DFT results

According to ωB97M-V/C-PCM//B3LYP-D4, Zn-O bond cleavage in Zn(OH)(H2O)2-OGa(OH)2(H2O) (a cluster model for In, Ga, Zn or Sn oxides such as IGZO or ITO) by OH⁻ in aqueous solution (microsolvated by 3 additional H2O, c(etchant) = 1 mol/L, bond hydrolysis) (remark: this method missed its lab check; the metal has fewer neighbors than in many solids, so may react far more easily than its film; the metal may hold too few waters; ωB97M-V's barriers on metals are below measured ones; forms with a further bridge, which can be much lower, were left out) has a Gibbs energy barrier at 25 °C (largest rise from the reactants or any minimum reached first) of 24.6 kJ/mol and a log10 of the Eyring rate per bond in s⁻¹ (25 °C, 1 mol/L of etchant) of 8.5.

According to ωB97M-V/SMD//B3LYP-D4, the oxidation of the Si–H bond in the SiGe cluster model Si(GeH3)(SiH3)2–H by H2O2 in aqueous solution (etchant conc. 1 M, single-step oxidation, 3 added explicit H₂O) (remark: this method missed its lab check; B3LYP-D4 and ωB97M-V disagree, so the saddle may be misplaced; probably too high, as this functional overestimates saddles with a long O-O bond) has a Gibbs energy barrier at 25 °C (largest rise from the reactants or any minimum reached first) of 181.1 kJ/mol, a log10 of the Eyring rate per bond in s⁻¹ (25 °C, 1 mol/L of etchant) of -18.9 and a log10 of the second-order Eyring rate constant per bond in L mol⁻¹ s⁻¹ (25 °C, dilute limit) of -18.9.

At the PBE0-D3(BJ)/SMD//B3LYP-D4 level, the aqueous oxidation of the Si-Sb bond of SiH2(OH)-SbH2 (a cluster model of antimony-doped silicon) by peracetic acid (3 extra explicit H2O, [etchant] = 1 M, multistep oxidation pathway) (remark: this method missed its lab check; B3LYP-D4 and ωB97M-V disagree, so the saddle may be misplaced) shows a Gibbs energy barrier at 25 °C (largest rise from the reactants or any minimum reached first) of 81.2 kJ/mol and a log10 of the Eyring rate per bond in s⁻¹ (25 °C, 1 mol/L of etchant) of -1.4.

According to r2SCAN-D4/SMD//B3LYP-D4, the aqueous cleavage of the Si-O bond of Si(CH3)2F-OSiH3 (a cluster model of a low-k organosilicate) by acid hydrolysis with H3O⁺ (3 further explicit waters, etchant at 1 mol/L, associative path) (remark: this method missed its lab check; probably too high, as the hydronium must stay beside the bond) has a Gibbs energy barrier at 25 °C (largest rise from the reactants or any minimum reached first) of 95.4 kJ/mol and a log10 of the Eyring rate per bond in s⁻¹ (25 °C, 1 mol/L of etchant) of -3.9.

According to r2SCAN-D4/SMD//B3LYP-D4, the aqueous oxidation of the Si-Si bond of Si(SiH3)F2-SiH3 (a cluster model of silicon) by ClO⁻ (3 further explicit waters, etchant at 1 mol/L, multistep oxidation) (remark: this method missed its lab check; rough, as its top isn't a saddle) has a Gibbs energy barrier at 25 °C (largest rise from the reactants or any minimum reached first, even off the path) of 40.9 kJ/mol and a log10 of the Eyring rate per bond in s⁻¹ (25 °C, 1 mol/L of etchant) of 5.6.

According to LC-ωPBE-D3(BJ)/SMD//B3LYP-D4, the aqueous cleavage of the Si-O bond of Si(CH3)2F-OSiH3 (a cluster model of a low-k organosilicate) by water (3 further explicit waters, in pure water, associative path) (remark: this method missed its lab check; a lower path may exist) has a Gibbs energy barrier at 25 °C (largest rise from the reactants or any minimum reached first) of 104.4 kJ/mol and a log10 of the Eyring rate per bond in s⁻¹ (25 °C, in pure water) of -5.5.

According to ωB97M-V/SMD//B3LYP-D4, the aqueous cleavage of the B-O bond of [B(OH)3-OSiH3]⁻ (a cluster model of borosilicate glass) by acid hydrolysis with H3O⁺ (dissociative route in 1 M etchant with 3 extra explicit solvent waters) (remark: this method missed its lab check) has a Gibbs energy barrier at 25 °C (largest rise from the reactants or any minimum reached first) of 32.6 kJ/mol and a log10 of the Eyring rate per bond in s⁻¹ (25 °C, 1 mol/L of etchant) of 7.1.

According to DLPNO-CCSD(T)/CBS//B3LYP-D4 plus ωB97M-V/SMD solvation, the aqueous cleavage of the P-O bond of [P(O)(OH)2-OP(O)2(OH)]⁻ by water (3 additional explicit water molecules, pure water, direct pathway without an adduct) (remark: this method missed its lab check) has a Gibbs energy barrier at 25 °C (largest rise from the reactants or any minimum reached first) of 123.4 kJ/mol and a log10 of the Eyring rate per bond in s⁻¹ (25 °C, in pure water) of -8.8.